Computed values

ordered CdS0.2Se0.8 [No. 160]
functional: GGA-PBEsol
lowest zone-center optical phonon frequency (negative if imaginary): 24.31 cm⁻¹

zincblende beryllium selenide [No. 216], [001], [110] shear strain component = +4.5%
functional: r²SCAN
lowest zone-center optical phonon frequency (negative if imaginary): 474.4 cm⁻¹
lattice thermal conductivity at room temperature, averaged over x, y and z: 93.47 W/m-K
isotopically pure lattice thermal conductivity κ_pure at room temperature, averaged over x, y and z: 204.2 W/m-K

WSiO4 [No. 109], lattice fixed to that of RuWO4
functional: GGA-PBEsol
lowest zone-center optical phonon frequency (negative if imaginary): -273.9 cm⁻¹

V3Mo3Au2 [R32]
functional: PET-OMat-S (machine-learned potential)
lowest zone-center optical phonon frequency (negative if imaginary): 74.58 cm⁻¹